Sc2RhZn3 (R-3m, No. 166) | r2SCAN | DOS within ~0.2 eV of EF: 0.694 states/eV per atom | Drude plasma energy ħω_p averaged over directions: 4.608 eV | basal-plane Drude plasma energy ħω_p: 4.748 eV | ħω_p,c: 4.314 eV | (ρλ)_avg over directions: 10.42 10⁻¹⁶ Ω m² | basal-plane resistivity scaling figure of merit (ρ0λ): 10.12 10⁻¹⁶ Ω m²
Tl3BiTe4 (I4/mmm) | OFR2 | DOS within ~0.2 eV of EF: 0.500 states/eV per atom
ZrRh2Ag (P4/mmm) | SCAN | DOS within ~0.2 eV of EF: 0.882 states/eV per atom | average band velocity magnitude at EF: 3.038 10⁵ m/s
V2Ni2PtPd (Pmm2), -1% biaxial strain in the (100) plane | r2SCAN+SOC | DOS within ~0.2 eV of EF: 0.807 states/eV per atom | strain energy per atom: 3.251 meV atom⁻¹ | ⟨σ∥⟩ (tension positive): -3.942 GPa
CaScCu2Ga2 (P-3m1, No. 164) | PBEsol+SOC | DOS within ~0.2 eV of EF: 0.479 states/eV per atom
TiAgB (Cmcm, No. 63), (100) in-plane biaxial strain of +1.2% | BLYP | DOS within ~0.2 eV of EF: 0.459 states/eV per atom
MgTi2Rh (P4mm, No. 99), 6 GPa | HSE06 | DOS within ~0.2 eV of EF: 0.355 states/eV per atom | average band velocity magnitude at EF: 4.333 10⁵ m/s
CdI2-type TiTe2, +1.5% shear, axes [1-100] and [0001] | optB88-vdW | DOS within ~0.2 eV of EF: 0.496 states/eV per atom | average band velocity magnitude at EF: 3.538 10⁵ m/s | strain energy per atom: 0.302 meV atom⁻¹ | shear stress: 0.178 GPa
HfTaNbC3 (Imm2, No. 44), under uniaxial strain of -1.5% in the [100] direction, other dimensions fixed | LDA | DOS within ~0.2 eV of EF: 0.301 states/eV per atom
Zn2AuCu (P4/mmm, No. 123) | OFR2 | DOS within ~0.2 eV of EF: 0.246 states/eV per atom | average band velocity magnitude at EF: 12.17 10⁵ m/s
Y2Pt3PdAl2 (P3m1) | TM | DOS within ~0.2 eV of EF: 0.547 states/eV per atom
Sr3MgO (Pm-3m, No. 221) | WC (remark: doubtful) | DOS within ~0.2 eV of EF: 0.778 states/eV per atom